Compound, Space group, System, Theory, Shortest interatomic distance to Hf at the core [Å], net charge of Hf at the dislocation core from Löwdin population analysis [e], Core-centre distance of the minimum-energy site [Å], Excess Voronoi cell volume at its preferred segregation site in the solute-free core [%]
Ta, Im-3m, "Hf on Ta's site at the ⟨100⟩ edge dislocation, Burgers vector ⟨100⟩, line along ⟨011⟩, glide plane (011), one defect per 9.3 Å of line", PBEsol, 2.71, 0.12, 1.5, 23.6